First-principles data

At the hybrid DFT (HSE06) level, chromium replacing silicon (Cr<sub>Si</sub>) in sinoite (disilicon dinitride oxide) (charge -2, spin 2, about C1 symmetry, nucleus: N with 2 Si at 1.65 Å and 1 Cr at 2.02 Å, 2.02 Å from the atom with the most spin) shows a ¹⁴N Fermi contact hyperfine constant of -3.01 MHz, a dipolar hyperfine coupling T of ¹⁴N (A∥ = A<sub>iso</sub> + 2T) of 0.24 MHz, a C<sub>Q</sub>(¹⁴N) of -1.39 MHz, a nuclear quadrupole coupling asymmetry η of 0.77, an atomic spin population (Voronoi partitioning) of 0.044 electrons and an atomic s spin population ρ<sub>s</sub> (PAW sphere) of -0.004 electrons.
According to r2SCAN + T-matrix and Boltzmann transport, Ni on Al's site in wurtzite AlN (P63mc) (charge -1, 2 unpaired electrons, no free-carrier scattering, averaged over directions) (remark: this method missed its lab check on dopants that give free carriers; the defect's scattering is probably a little low; leaves out scattering by the defect's spin or reorientation) has a concentration of defects at which the phonon thermal conductivity at room temperature falls by 10% of 2.8e+18 cm⁻³ and a concentration of defects at which the phonon thermal conductivity at room temperature falls by 50% of 5.2e+19 cm⁻³.
At the ωB97X-D3(BJ) level, the TS of the addition channel leading to W(HCOO)(OH)Cl<sub>4</sub> in the gas-phase reaction of WOCl<sub>4</sub> with HCOOH (singlet PES) shows an absolute frequency of the imaginary mode of 111 1/cm and a net Hirshfeld charge on the first reactant moiety of -0.09 e.
According to CCSD(T)//ωB97X-D3(BJ), the gas-phase dissociative electron attachment e⁻ + SiMe2Ph → SiMe2 + Ph⁻ (remark: not checked against measurements) has a thermochemical reaction threshold ΔE(0 K) of 2.08 eV.